## AlCu (P4/mmm), (110) surface, 5.9 Å film
DFT-PBEsol results
surface energy γ: 1.29 J m⁻²

## cubic AlN(110) (#216), 10.8 Å thin film
RPBE results
remark: doubtful: it includes the strain energy of another functional's geometry
surface energy γ: 2.33 J m⁻²

## MgCdZn2O4 (Amm2), (010) surface, 12.0 Å film
DFT-r2SCAN results
surface energy γ: 2.58 J m⁻²

## ε-FeSi-type NiSi(001), 8.9 Å thin film
PET-OMat-S (machine-learned potential) results
surface energy γ: 0.85 J m⁻²

## NaLi2Sc3N3Cl3 (Cm), (010) surface, 5.0 Å film
DFT-PBEsol results
surface energy γ: 1.02 J m⁻²

## Al3NiCoAg(11-20) (#156), 4.2 Å thin film
PET-OMat-S (machine-learned potential) results
surface energy γ: 1.23 J m⁻²

## YIn2N3 (Immm), (001) surface, 19.9 Å film
SevenNet-l3i5 (machine-learned potential) results
surface energy γ: 1.57 J m⁻²

## cubic double perovskite NbYBa2O6(110), 9.0 Å thin film
r2SCAN+rVV10 results
surface energy γ: 1.62 J m⁻²

## MnCuInAl (P4mm), (110) surface, 4.2 Å film
DFT-PBE results
surface energy γ: 0.97 J m⁻²

## ZnMgO2(110) (#123), 8.6 Å thin film
rigid-ion Morse (force field) results
surface energy γ: 1.05 J m⁻²

## HfTiO4 (C2/m), (001) surface, 14.5 Å film
DFT-PBEsol results
surface energy γ: 0.94 J m⁻²

## NaKGeF6(110) (#216), 5.9 Å thin film
DFT-PBE results
surface energy γ: 0.29 J m⁻²

## wurtzite InN(10-10), 12.3 Å thin film
CHGNet 0.3.0 (machine-learned potential) results
surface energy γ: 0.65 J m⁻²

## RuMo(110) (#221), 11.0 Å thin film
DFT-PBE results
remark: doubtful: the cells may differ in a second way, such as a distortion that only some of them made, so their differences needn't come from the stated change
surface energy γ: 1.49 J m⁻²

## Zn5S2Se2Te(100) (#44), 8.0 Å thin film
DFT-PBEsol results
surface energy γ: 0.39 J m⁻²

## Hf2TiC3 (Immm), (001) surface, 14.3 Å film
DFT-PBEsol results
surface energy γ: 3.82 J m⁻²

## Zr2SrBaO6(100) (#121), 5.9 Å thin film
MACE-MPA-0+D3(BJ) (machine-learned potential) results
surface energy γ: 1.15 J m⁻²

## MoTi3N2(100) (#44), 8.2 Å thin film
DFT-PBE results
remark: doubtful: it includes the strain energy of another functional's geometry
surface energy γ: 1.80 J m⁻²

## ZrHf2C3(10-10) (#164), 8.6 Å thin film
DFT-PBE results
surface energy γ: 3.85 J m⁻²

## CoFeMn(100) (#42), 5.5 Å thin film
DFT-PBE results
remark: doubtful: it includes the strain energy of another functional's geometry
surface energy γ: 2.42 J m⁻²

## HfSiC2 (R3m), (11-20) surface, 6.6 Å film
RPBE results
remark: doubtful: it includes the strain energy of another functional's geometry
surface energy γ: 1.30 J m⁻²

## PdPtSi2(010) (#26), 18.2 Å thin film
DFT-PBE results
surface energy γ: 1.91 J m⁻²

## PtAg3Cu4 (R3m), (11-20) surface, 5.4 Å film
DFT-r2SCAN results
remark: doubtful: it includes the strain energy of another functional's geometry
surface energy γ: 1.39 J m⁻²

## In3La(111) (#221), 11.1 Å thin film
vdW-DF-C09 results
remark: doubtful: it includes the strain energy of another functional's geometry
surface energy γ: 0.98 J m⁻²